Crystal	Space group	Method	Result
AlHg$_{2}$CuSe$_{4}$	I$\bar{4}$2m	r2SCAN+rVV10	volume 25 Å³ per atom
Nd$_{6}$Ge$_{3}$Se$_{14}$	P3	r2SCAN+rVV10	shear modulus 30 GPa; Young's modulus 78 GPa